r²SCAN gives an O atom (bonded to 3 Ga; 3.84 Å from the defect) at an O vacancy holding two H (charge +2; as one H on metal and a hydroxyl; the missing O was bonded to 3 Ga; nearest metals Ga at 1.9 Å, Ga at 2.0 Å, Ga at 2.1 Å, Zn at 3.0 Å and Ga at 3.1 Å) in amorphous gallium-zinc oxide (5:1 Ga:Zn) (remark: such values missed their lab check; a learned potential made the glass) a NQCC C_Q for ¹⁷O of 3.43 MHz and a η (EFG) of 0.70.
HSE gives near-interface V_N, SiO2 on the polar faces of GaN (5.9 Å into the GaN from interface 2, the N face, (000-1), of GaN against SiO2, total charge +1, reaction: the N vacancy + H2 → 2 H on its cations) (remark: one path at one site in one model; the H2 is bound to the site; not checked against measurements) an ETS − EIS of 0.12 eV, a reverse barrier of 1.88 eV and a reaction energy of -1.76 eV.